[harmonic transition-state theory on RPBE//rev-vdW-DF2] the reaction SiCl4* → SiCl3* + Cl* on Si-terminated Mo3Si(110) (remark: DFT didn't follow the whole path; the reactant is unbound in this method, so this means little): log10 of the forward rate constant in s⁻¹ (200 °C) = 5.6, log10 of the forward rate constant in s⁻¹ (300 °C) = 6.7, log10 of the forward rate constant in s⁻¹ (400 °C) = 7.5
[ωB97X-D3(BJ)] gaseous PdMe⁻, singlet, anion of: methylpalladium: zero-point energy = 0.916 eV, lowest harmonic wavenumber = 497 cm-1, highest harmonic wavenumber = 3047 cm-1
[rev-vdW-DF2] Ni-terminated δ-Ni2Si(100) with F substituted for one Ni atom 0.7 Å below the surface, c > a > b cell setting, F does not stay on the site when relaxed (remark: this method missed its lab check on pure metals): segregation energy (from the like site 3.8 Å deep, negative if this site is favored) = -2.96 eV
[RPBE-D3//r²SCAN+rVV10] B(OiPr)3 adsorbed on hydroxylated α-Al2O3(0001), with 15.3 bridging OH per nm², coverage 0.73 × 10¹⁴ cm⁻², molecular state (remark: not checked against measurements): adsorption energy (negative if bound) = -0.98 eV
[r²SCAN] Sn at the Σ5 (310)[001] symmetric tilt grain boundary in fcc Rh, one solute atom per 0.91 nm² (remark: this method missed its lab check): segregation energy from a substitutional site in bulk Rh (negative if bound) (most stable site) = -0.52 eV
[binary-encounter-Bethe (BEB) theory on Hartree-Fock orbitals with an ωB97M-V threshold] gaseous c-C6H12, name: cyclohexane (remark: not checked against measurements): total electron-impact ionization cross section at 12 eV = 0.328 Å², total electron-impact ionization cross section at 15 eV = 1.68 Å², total electron-impact ionization cross section at 20 eV = 5.03 Å², total electron-impact ionization cross section at 30 eV = 10.2 Å², total electron-impact ionization cross section at 50 eV = 14.6 Å², total electron-impact ionization cross section at 70 eV = 15.6 Å²
[r²SCAN] amorphous In-Ga-Zn oxide (In:Ga:Zn = 5:1:6), O atom (bonded to 2 In, 1 Ga and 1 Zn; 3.62 Å from the defect) at interstitial H (charge +1; as a hydroxyl; nearest metals Zn at 2.5 Å, Zn at 2.6 Å, In at 2.6 Å, In at 2.6 Å and In at 2.8 Å) (remark: such values missed their lab check; a learned potential made the glass; the sign means little, as η is near 1): quadrupole coupling C_Q of ¹⁷O = -2.30 MHz, field-gradient asymmetry η = 0.91
[r²SCAN] LiNbO3 (R3c), LiNbO3-type structure, in uniaxial strain normal to (11-20), lateral lattice held: volume change (at 12% tensile strain) = 12.0 %
[ωB97M-V/SMD//B3LYP-D4] first transition state in the aqueous cleavage of the Si-O bond of SiF3-OSO2OH (a cluster model of SiO2 in sulfuric acid) by HF with H3O⁺, 3 further explicit waters, etchant at 1 mol/L, its parts already together, associative path; at this point: Si-F forms and H transfer: Si-O Wiberg bond order (bond to the leaving group) = 0.70, intrinsic atomic orbital charge on the central Si = 2.10 e, intrinsic atomic orbital charge on the leaving O = -0.95 e, Si-F Wiberg bond order (forming bond) = 0.17
[scalar-relativistic r²SCAN] Be + Ti system (two neutral atoms in free space), lowest electronic state identified: energy of the next electron configuration found above the lowest (0.1 Å apart) = 0.22 eV, energy of the next electron configuration found above the lowest (0.125 Å apart) = 0.23 eV, energy of the next electron configuration found above the lowest (0.2 Å apart) = 0.24 eV, energy of the next electron configuration found above the lowest (0.25 Å apart) = 0.01 eV, energy of the next electron configuration found above the lowest (0.3 Å apart) = 0.20 eV, energy of the next electron configuration found above the lowest (0.35 Å apart) = 0.60 eV
[harmonic transition-state theory on RPBE//rev-vdW-DF2] the reaction MoO2F2* + B* → MoO2F* + BF* on Mo(110) (remark: the barrier may be too low, as DFT didn't follow the whole path; a lower minimum lies just before the saddle): log10 of the forward rate constant in s⁻¹ (200 °C, per site at unit coverages) = 7.8, log10 of the forward rate constant in s⁻¹ (300 °C, per site at unit coverages) = 8.7, log10 of the forward rate constant in s⁻¹ (400 °C, per site at unit coverages) = 9.3
[r²SCAN+rVV10 on rescaled r²SCAN geometries] rhodium silicide (Pnma, No. 62), interstitial B atom, other low-energy B position, 3 Rh + 4 Si coordination, distance to nearest ideal Rh site 1.66 Å (remark: not checked against measurements): relative energy (above r2SCAN's most stable site, which has B next to 4 Si and 5 Rh; without zero-point energy) = 0.15 eV
[r²SCAN+rVV10] a free-standing (001) film of 6 cation layers cut from tetragonal (P42/nmc) HfO2, indexed on a 3.6 × 3.6 × 5.2 Å cell, with 1 × (3 O replaced by 2 N) on each face per 25 Å² cell (remark: not checked against measurements; the film left that phase as it relaxed, and what it became depends on the search; the k-mesh can miss a band edge): ionisation energy (mean of both faces) = 7.02 eV, electron affinity (mean of both faces) = 3.43 eV, theoretical band gap (counting any surface states) = 3.59 eV
[scalar-relativistic r²SCAN] an isolated pair of neutral Al and Tc atoms, lowest electronic state found: highest occupied orbital energy (0.2 Å apart) = -3.54 eV, highest occupied orbital energy (0.25 Å apart) = -3.44 eV, highest occupied orbital energy (0.3 Å apart) = -3.35 eV, highest occupied orbital energy (0.35 Å apart) = -3.28 eV, highest occupied orbital energy (0.4 Å apart) = -3.54 eV, highest occupied orbital energy (0.45 Å apart) = -5.10 eV
[PBEsol] β-Si3N4(0001) with 6.0 NH2 and 6.0 NH per nm², band of the N-H stretch of weakly hydrogen-bonded NH bonded to two Si (one mode per cell) at the reacting site before the step N-MoF5* + NH3 → N-MoF4(NH2)* + HF (earlier: MoF6 binds at N-H and loses F as HF; one surface proton had also moved), 1.5 nm² cell: mean length of the stretching bonds = 1.043 Å
[ωB97M-V//PBE0-D3(BJ)] the gas-phase reaction ZnH(NMe2) → Zn + HNMe2 (remark: not checked against measurements; spin-contaminated): activation enthalpy at 298 K (one step) = 252.5 kJ/mol, Gibbs energy of activation at 298 K and 1 bar (one step) = 251 kJ/mol, Gibbs energy of activation at 500 K and 1 bar (one step) = 250 kJ/mol, Gibbs energy of activation at 700 K and 1 bar (one step) = 250 kJ/mol